First-principles data

compound  space group  system  functional  remark  energy of formation [eV per atom]
LiNb₄O₅F  P4/mmm  -  SCAN  doubtful: it includes the strain energy of another functional's geometry  -2.5
ordered Ba₀.₅Sr₀.₅HfO₃  I4̄2m  -  SevenNet-l3i5 (machine-learned potential)  -  -3.4
ordered Al₀.₅Ga₁.₅O₃  Cm  -  GGA-PBEsol  -  -2.2
ordered Mg₀.₂₅Hg₀.₂₅Zn₀.₅S  P3m1  -  PBE+D3  doubtful: it includes the strain energy of another functional's geometry  -0.8
ordered AlTe₀.₅Se₀.₅  P6₃mc  -  r2SCAN+D4  -  -0.6
MgZnO2  Pmn21  -  r²SCAN  -  -2.2
In₆PAs₃Sb₂  Pmm2  -  PBEsol+D3  -  -0.1
ordered Zr₀.₈Ti₀.₂O₂  Immm  -  GGA-PBEsol  -  -3.3
AgGa3  Cmmm  -  GGA-PBE  doubtful: it includes the strain energy of another functional's geometry  0.0
Ge₆SSe₃Te₂  C2/m  -  PET-MAD-S 1.6 (machine-learned potential)  -  -0.1
InGaN2  Cm  -  r²SCAN  doubtful: it includes the strain energy of another functional's geometry  -0.3
ordered Hf₀.₅Zr₀.₅NbO₄  C2/m  -  MACE-MPA-0 (machine-learned potential)  -  -3.0
gadolinium aluminum carbide GdAl₃C₃  P6₃/mmc  -  PBE+U  -  -0.2
ordered Sn₀.₅Si₀.₅HfO₄  Pm  -  DFT-LDA  doubtful: it includes the strain energy of another functional's geometry  -3.1
HfZrO4  P21212  -  r²SCAN  -  -3.8
Al5P2As3  R3m  -  PET-MAD-S 1.6 (machine-learned potential)  -  -0.7
ordered In₀.₇₅Ga₀.₂₅Te  I4̄2m  -  GGA-PBE  -  -0.3
HfZr2TiN4  Pmm2  -  MACE-MPA-0 (machine-learned potential)  -  -1.7
strontium tantalum niobium oxide SrTaNb₂O₆  Amm2  -  LAK  doubtful: it includes the strain energy of another functional's geometry  -2.6
Sc2MnNi20C6  Fm-3m  -  GGA-PBE  -  0.0
scandium yttrium aluminum nitride Sc₃YAl₂N₆  Cm  -  DFT-LDA  doubtful: it includes the strain energy of another functional's geometry  -1.8
indium gallium nitride InGa₂N₃  P6₃mc  -  PBEsol+D3(BJ)  doubtful: it includes the strain energy of another functional's geometry  -0.4
Ga4TeSeS2  P3m1  -  DFT-LDA  -  -0.5
PbSiGe₂  Ima2  Ima2 order  r²SCAN  doubtful: it includes the strain energy of another functional's geometry  0.2